- Ca4Ni3F14 (No. 189): PBE+U net magnetization 0.10 μB/atom